Calculated properties

HSE06 gives Ni$_{Hf}$ in HfSiO$_4$ (I4$_1$/amd, tetragonal) (charge -1, spin 3/2, about Cs symmetry, nucleus: Ni with 6 O at 1.99 to 2.13 Å, part of the defect and with the most spin) (remark: transition-metal guests' couplings missed their lab check; much of the isotropic part may be the PAW potential's error; the orbital term is left out, and may be large) a principal ⁶¹Ni hyperfine value (smallest in size) of 56.9 MHz, a principal ⁶¹Ni hyperfine value (middle in size) of 59.5 MHz, a principal ⁶¹Ni hyperfine value (largest in size) of 103 MHz and a core-polarization part of the isotropic ⁶¹Ni hyperfine coupling of 73.4 MHz.